{"compound": "amorphous SiO₂ (OH/Si = 1/6, modeled as Si₃₆O₇₅H₆)", "system": "reaction Si-O + CH3OH → Si-OCH3 + H-O of one molecule with one Si-O bond, one typical bond, r = 1.61 Å, θ(Si–O–Si) = 156°, nearest neighbors of attacked Si: 4 O, of leaving O: 2 Si", "method": "r2SCAN+rVV10", "remark": "this method missed its lab check on reaction energies; the glass is a bond-switching model", "free energy of reaction (each gas at 1 bar, 25 °C) [eV]": 1.22, "free energy of reaction (each gas at 1 bar, 400 °C) [eV]": 1.88, "free energy of reaction (each gas at 1 bar, 900 °C) [eV]": 2.72}